crystal & system & method & remark & Si-Br distance at the transition state (a bond that the reaction forms) [Å] & Si-Ge distance at the transition state (a bond that the reaction breaks) [Å] & lower bound on the transition state's imaginary frequency [cm-1] \\
\hline
Ge(111) whose top-layer Ge atoms each carry one H & etch step (*Ge)SiBr3 + Br(g) → *Ge• + SiBr4(g) (Br• breaking the last Si-Ge back bond, from the Si side), 1.25 nm² surface cell & r2SCAN+rVV10 & its electronic state is in doubt & 3.11 & 2.42 & 115 \\